[HSE06+rVV10 on r2SCAN+rVV10 geometries] one Zn atom on a substrate-free 1H-MoS₂ single layer with an isolated S vacancy in the upper atomic plane of S (remark: the same calculation in r2SCAN+rVV10 missed its lab check): binding energy (at its deepest site, against the free atom, positive if bound) = 1.36 eV, energy relative to the free atom (at the transition state for passing through) = 3.70 eV, energy relative to an adatom on the pristine sheet (at its deepest site) = -1.15 eV, energy relative to an adatom on the pristine sheet (at the transition state for passing through) = 3.91 eV
[rev-vdW-DF2 on r2SCAN+rVV10 geometries] one Cd atom on ideal, vacancy-free freestanding monolayer graphene (remark: the same calculation in r2SCAN+rVV10 missed its lab check): binding energy (at its deepest site, against the free atom, positive if bound) = 0.14 eV, energy relative to the free atom (at the transition state for passing through) = 12.51 eV
[rev-vdW-DF2 on r2SCAN+rVV10 geometries] one Nb atom on suspended single-layer 1H-MoS₂ with a vacancy cluster of one Mo plus three nearest-neighbour S atoms, cut from the top face (remark: the same calculation in r2SCAN+rVV10 missed its lab check): binding energy (at its deepest site, against the free atom, positive if bound) = 9.07 eV, energy relative to the free atom (at the transition state for passing through) = -7.20 eV, energy relative to an adatom on the pristine sheet (at its deepest site) = -6.10 eV, energy relative to an adatom on the pristine sheet (at the transition state for passing through) = -4.23 eV
[rev-vdW-DF2 on r2SCAN+rVV10 geometries] single Fe adatom on a free-standing pristine 1T-SnS₂ monolayer (remark: the same calculation in r2SCAN+rVV10 missed its lab check): binding energy (at its deepest site, against the free atom, positive if bound) = 3.88 eV, energy relative to the free atom (at the transition state for passing through) = -2.07 eV